{"formula": "ScAl3", "sg": "Pm-3m, cubic", "case": "L12 structure, uniaxial-strain loading normal to (110) (transverse strains zero)", "xc": "r2SCAN", "remark": "past the first instability in r2SCAN", "true tensile stress (at 42% tensile strain) [GPa]": 15.4}